Computed values

aqueous conversion of [Bi(NH3)2(OH)(H2O)3]²⁺ (roughly octahedral, singlet) to [Bi(NH3)2(OH)(H2O)]²⁺ (seesaw, singlet), stoichiometry completed with H₂O(l) by PBE0-D3(BJ)/SMD//B3LYP-D4 with no outer waters (remark: not checked against measurements) → standard-state Gibbs free energy change (25 °C) 0.3 kJ mol⁻¹
TiSi<sub>2</sub> (Fddd), substitutional In on the Si site (In<sub>Si</sub>) by optB86b-vdW on r²SCAN geometries (remark: not checked against measurements) → solution energy of In relative to bulk In and bulk Si 1.79 eV
reaction Co(tmeda)Cl2* → CoCl2* + tmeda* on Co/Si-terminated CoSi(100), tmeda: tetramethylethylenediamine by rev-vdW-DF2 (remark: this method missed its lab check; no saddle, and the path may rise further) → energy barrier of the proposed pathway from the adsorbed reactant 0.11 eV, maximum energy along the proposed reaction path, relative to the gas-phase reactant -3.61 eV
substitutional F at the O site in a-InGaZnO with In:Ga:Zn = 5:1:6, threefold O site in the pristine host, with Ga at 1.84 Å and In at 2.06 and 2.16 Å by hybrid DFT (HSE06) (remark: a learned potential made the glass; not checked against measurements; one site in one model; includes a lasting rearrangement of the glass) → (+/-) level's depth below the conduction band minimum -0.83 eV
hydroxylated wurtzite ZnO(0001) surface with 5.6 OH per nm² in bridge sites, C atom (in C4H10Ga; bonded to 3 H and C; one of 2 alike) of the adsorbed product of the step O-H* + GaEt3 → O-GaEt2* + C2H6, surface coverage 0.92 nm⁻² by HSE06 ΔSCF on r²SCAN+rVV10 geometries (remark: its lab check passed, but had no case like this; the slab has an unscreened polarization field; the slab's own field lowers the top's lines by roughly 0.2 eV against the substrate's; the product may have lower forms) → C 1s BE (vs. E<sub>vac</sub> of the adsorbate-free surface, one-point calibration to experiment) 288.10 eV
aminated (001) surface of monoclinic HfO<sub>2</sub> with 3.8 bridging NH<sub>2</sub> and 3.8 bridging OH groups per nm², C atom (in C5H7O2; bonded to O and 2 C; one of 2 alike) of reacted acetylacetone (enol) (split into C5H7O2 (on Hf) and H (on N)), surface coverage 0.95 nm⁻² by r²SCAN+rVV10 (remark: the surface is metastable, as it has a lower form; other products may be lower) → interatomic distance between bonded C and O atoms 1.30 angstrom, shortest C-C bond distance 1.38 angstrom, C-C bond length (max) 1.50 angstrom, vertical distance above the highest heavy atom of the adsorbate-free surface 1.3 angstrom
tetragonal (P42/nmc) Hf0.5Zr0.5O2 with La on 6.25% of the cation sites and Ta on 6.25% of the cation sites, clamped to the polar phase's (001) plane at 0% biaxial strain, in its own lowest orientation, one quasi-random Hf14Zr14La2Ta2O64 cell by r²SCAN+rVV10 (remark: the tetragonal cell is distorted, and is tetragonal only on average) → theoretical density 8.260 g/cm^3, effective polar-mode frequency 183 1/cm
sp²-bonded a-BN, one H2 molecule, TS geometry, diffusion bottleneck of a single cell, ring with 8 B and 8 N, center 2.03 Å from the nearest atom of the guest-free host, shortest contact d(H–B) = 2.16 Å by r²SCAN+rVV10 (remark: the glass is a bond-switching model; for the intact gas, which may also react with the glass) → guest harm. vib. freq. (highest, glass fixed) 4400 1/cm, 2nd highest harmonic vibrational wavenumber of the guest in the rigid glass 850 1/cm, 3rd highest harmonic frequency of the guest (host atoms fixed) 610 1/cm, 4th highest harmonic frequency of the guest (host atoms fixed) 400 1/cm, 5th highest harmonic frequency of the guest (host atoms fixed) 210 1/cm
overlayer of CHC on Si-terminated NbSi<sub>2</sub>(10-12), surface cell area 1.53 nm² by r²SCAN+rVV10//rev-vdW-DF2 (remark: not checked against measurements; the surface itself rearranges; lies above a mixture of thinner and denser layers in rev-vdW-DF2) → average formation energy per adsorbate at a coverage of 9.8 nm⁻², relative to gas-phase CH<sub>4</sub> and H<sub>2</sub> 3.54 eV
the gas-phase dissociation SiH2(AsH3) → SiH2 + AsH3 by B2GP-PLYP-D3(BJ)//ωB97X-D3(BJ) (remark: not checked against measurements) → bond dissociation energy at 0 K 0.82 eV
removal of one chlorine atom from an isolated SiOCl<sub>2</sub> molecule to leave SiOCl by CCSD(T)//ωB97X-D3(BJ) (remark: not checked against measurements) → bond dissociation energy at 0 K 4.31 eV
low-density a-InGaZnO<sub>4</sub> (ρ = 4.75 g/cm³), Ga atom (neighbours O at 1.81, 1.87 and 1.87 Å; H at 1.61 Å; nearest metal Zn at 3.03 Å; 1.61 Å from the defect) at an O vacancy holding one H (charge -1; as H on metal; the missing O was bonded to 2 Ga and 1 Zn; nearest metals Zn at 1.7 Å, Ga at 1.7 Å, Ga at 2.9 Å, Ga at 3.5 Å and In at 3.8 Å) by HSE06 ΔSCF on r²SCAN geometries (remark: not checked against measurements; a learned potential made the glass; metals trap two of the electrons, and in HSE06 such forms are almost never as stable as charge +1; without the cell's charged background, about 0.2 eV higher per unit of positive charge) → ΔE<sub>B</sub>(Ga 2p) with respect to the pristine-film Ga average -0.24 eV
gaseous BCl2(O2CH), name: dichloro(formato)borane by ωB97X-D3(BJ) → θ(O–B–O) 49 °
Rh<sub>2</sub>KP<sub>2</sub> (I4/mmm), r2SCAN-relaxed structure by PBEsol + Boltzmann transport with a constant mean free path (remark: not checked against measurements) → transverse ordinary magnetoresistance Δρ/ρ<sub>0</sub> (three-axis mean, B × mean free path = 100 T·nm) 0.87 %, transverse ordinary magnetoresistance Δρ/ρ<sub>0</sub> (three-axis mean, B × mean free path = 1000 T·nm) 38 %, three-axis-averaged longitudinal orbital magnetoresistance at Bλ = 100 T·nm 0.26 %, three-axis-averaged longitudinal orbital magnetoresistance at Bλ = 1000 T·nm 10 %
the (20-23)[1-210] symmetric tilt grain boundary in hcp Re by LAK + Landauer transport (remark: the same calculation in r2SCAN missed its lab check) → AR 1.04 fΩ m², mean electron reflectance 55.4 %, Landauer conductance per unit cross-sectional area 0.5320 ×10¹⁵ S/m²
gas-phase dissociative electron attachment e⁻ + AlH2(NHMe) → AlH2 + NHMe⁻ by CCSD(T)//ωB97X-D3(BJ) (remark: not checked against measurements) → thermochemical onset at 0 K 3.94 eV